Calculated properties

Compound; Method; Remark; Binding energy Eb (neutral pair from neutral constituents, isolated defects minus complex) [eV]
adjacent in-plane (O_Se)2 pair in free-standing monolayer 2H-MoSe2; rev-vdW-DF2; not checked against measurements; -0.06